crystal; space group; case; functional; theoretical direct band gap [eV]; measured
Ga2NP; Pmc21, no. 26; (1 1 0) slab, t_film = 9.1 Å; HSE06; 2.342; -
Na2Li2SrP2; R-3m; (11-20) surface, 11.1 Å film; r²SCAN; 1.321; -
NaPSe3; P-1, no. 2; (1 0 0) slab, t_film = 5.9 Å; SG4; 1.514; -
RaPo3; P4/mbm, no. 127; (1 0 0) slab, t_film = 16.5 Å; r²SCAN; 0.976; -
Cs4Cl3Br; I4/mmm; -; HLE17; 6.106; -
CuCdAlS3; Cm, no. 8; (0 1 0) slab, t_film = 5.7 Å; r²SCAN; 1.459; -
SnBr2; P63/m, no. 176; -; HSE12s; 3.266; SnBr2 (Pnma): band gap = 3.4 eV
Cd3S2Te; Fdd2; (010) surface, 19.2 Å film; HISS+SOC; 2.208; -